MnAu3Zn2 [P4/mmm] was studied in r2SCAN, where its bulk modulus B<sub>0</sub> equals 130 GPa.
MnGe<sub>2</sub>Te<sub>4</sub> [R-3m] was studied in r2SCAN+rVV10, where its bulk modulus B<sub>0</sub> equals 35 GPa.